InGaZnO4 with an amorphous structure, O atom (bonded to 1 In, 1 Ga and 1 Zn at 1.82 to 2.11 Å), quenched structure 7, no defects by HSE06 on r²SCAN geometries (remark: such values missed their lab check; a learned potential made the glass) → quadrupole coupling C_Q of ¹⁷O 3.66 MHz
amorphous HfO2 with 6.7 OH/nm², reaction CF3C2H4SH → C3H4F3S* + H* (by S-H scission), 10 Pa gas pressure, 1.19 nm² cell by transition-state theory on HSE06-D3(BJ)//r²SCAN+rVV10 (remark: r2SCAN+rVV10 missed its lab check on sticking probabilities; one patch of a glass that a learned potential made; with estimated vibrations) → log10 of the rate constant of the reaction from the adsorbed state in s⁻¹ (250 °C) 12.8
β-Si3N4(0001) with NH2 and NH coverages of 6.0 and 6.0 nm⁻², band of the C-H stretch of CH3 bonded to N (mixed with the symmetric C-H stretch of CH2 bonded to C and N; the 4th highest in wavenumber of 4 such; 2 modes per cell) at the reacting site after the step N-H* + Hf(NEtMe)4 → N-Hf(NEtMe)3* + HNEtMe, slab model with a cell area of 1.5 nm² by GGA-PBEsol (remark: the product may have lower forms) → mean length of the stretching bonds 1.116 Å
clean Si(001)-2×1, strained by −3.0% in its plane, reaction SiHCl3(g) → SiHCl2* + Cl* (dissociative adsorption; the two halves go to the two atoms of one dimer) at whichever two nearby dimer atoms give the lowest path (bare Si and bare Si), 2.22 nm² cell by rev-vdW-DF2//r²SCAN+rVV10 (remark: not checked against measurements) → adsorption energy before reaction (negative if bound) -0.41 eV, reaction energy (from the separated reactants to the product) -2.25 eV
a-In–Ga–Zn–O with cation ratio In:Ga:Zn = 2:1:1, In atom (bonded to 5 O; to 6 O without the defect; 3.41 Å from the defect) at an O vacancy holding one H (charge -1; as H on metal; the missing O was bonded to 2 In and 1 Ga; nearest metals In at 1.9 Å, Ga at 2.1 Å, In at 2.3 Å, Zn at 2.7 Å and Zn at 3.2 Å) by HSE06 on r²SCAN geometries (remark: such values missed their lab check, which had only other elements; a learned potential made the glass; it may ionize in a larger cell; metals trap two of the electrons, and in HSE06 such forms are almost never as stable as charge +1) → quadrupole coupling C_Q of ¹¹⁵In -283 MHz
a-In–Ga–Zn–O with cation ratio In:Ga:Zn = 2:1:2, O atom (bonded to 2 Ga and 2 Zn; 2.53 Å from the defect) at interstitial H (charge -1; as a hydroxyl; nearest metals Zn at 2.4 Å, Ga at 2.5 Å, Ga at 2.6 Å, In at 2.8 Å and Ga at 2.8 Å) by HSE06 on r²SCAN geometries (remark: such values missed their lab check; a learned potential made the glass; the structure isn't a minimum in HSE06; it may ionize in a larger cell; metals trap two of the electrons, and in HSE06 such forms are almost never as stable as charge +1; includes a lasting rearrangement of the glass) → quadrupole coupling C_Q of ¹⁷O 2.73 MHz
the gas-phase dissociation NH2Cl → NHCl + H by r²SCAN-D4//ωB97X-D3(BJ) (remark: not checked against measurements) → bond dissociation energy at 0 K 3.64 eV
Si on S's site in free-standing monolayer 2H-MoS2 by rev-vdW-DF2 (remark: such values missed their lab check) → transition level above valence band (0/-1) 0.87 eV, transition level below conduction band (0/-1) 0.86 eV, transition level relative to the vacuum level (0/-1) -5.29 eV, transition level above valence band (-1/-2) 2.22 eV, transition level below conduction band (-1/-2) -0.50 eV, transition level relative to the vacuum level (-1/-2) -3.94 eV
gas-phase reaction Ti(OMe)3(OtBu) → Ti(OMe)3 + OtBu by a collision-limit estimate on CCSD(T)//PBE0-D3(BJ) (remark: not checked against measurements) → log10 of an upper bound on the high-pressure rate constant in s⁻¹ (200 °C) -24.6, log10 of an upper bound on the high-pressure rate constant in s⁻¹ (300 °C) -16.5, log10 of an upper bound on the high-pressure rate constant in s⁻¹ (400 °C) -10.9
Ta in Im-3m, pure shear stress on the (112) plane in the [11-1] direction by RPBE (remark: the structure may change to another form before the highest stress) → true shear stress (at 11.4% shear strain) 4.41 GPa, true shear stress (at 12.2% shear strain) 4.54 GPa, true shear stress (at 14% shear strain) 5.21 GPa, true shear stress (at 17.5% shear strain) 7.12 GPa, true shear stress (at 21% shear strain) 9.01 GPa, true shear stress (at 24.5% shear strain) 10.2 GPa
Ca⁺ + Cl⁻ ion-pair channel in gas-phase electron–CaCl collisions by PBE0-D3(BJ)//ωB97X-D3(BJ) (remark: not checked against measurements) → thermochemical threshold energy at 0 K 6.79 eV
Sb⁺ + I⁻ ion-pair channel in gas-phase electron–SbI collisions by PBE0-D3(BJ)//ωB97X-D3(BJ) (remark: not checked against measurements; an atom's spin-orbit lowering may be too small) → thermochemical threshold energy at 0 K 7.96 eV
surface decomposition of AlF2I* to AlF2* + I* on the Al termination of Al3Ta(110) by harmonic transition-state theory on RPBE//rev-vdW-DF2 → log10 of the forward rate constant in s⁻¹ (200 °C) 7.4, log10 of the forward rate constant in s⁻¹ (300 °C) 8.3, log10 of the forward rate constant in s⁻¹ (400 °C) 9.0, log10 of the backward rate constant in s⁻¹ (300 °C, per site at unit coverages) 11.1, log10 of the reaction probability per collision from the gas (300 °C) 0.0
gaseous InO(OH)⁺, doublet, cation of: hydroxooxoindium by ωB97X-D3(BJ) → zero-point energy 0.396 eV
single N2 molecule on freestanding graphene with a pore formed by removing two fused rings (ten carbons) and capping each of the 8 edge atoms with one H by transition-state theory on HSE06-D3(BJ) on r²SCAN+rVV10 geometries (remark: not checked against measurements; rough, by a factor of ten or more; no tunnelling) → log10 of the rate of crossing the barrier through the sheet in s⁻¹ (per opening, from the gas at 1 bar, 25 °C) -0.3, log10 of the rate of crossing the barrier through the sheet in s⁻¹ (per opening, from the gas at 1 bar, 400 °C) 3.5
rutile MgF2, Si substituting for Mg by HSE06 (remark: a further charge may be stable) → highest stable charge 2 e, lowest stable charge 0.00 e